Computed values

| crystal | case | method | remark | ²⁹Si Fermi contact term [MHz] | axial component b of the ²⁹Si hyperfine tensor (A∥ = a + 2b) [MHz] |
|---|---|---|---|---|---|
| zinc-blende silicon carbide | chromium on the silicon site (Cr(Si)), 3C polytype, charge +1, spin 1/2, about D2d symmetry, nucleus: Si with 4 C at 1.88 to 1.90 Å, 3.1 Å from the atom with the most spin, mean of 8 alike | DFT-HSE06 | the isotropic part lacks core polarization | -23.6 | -1.73 |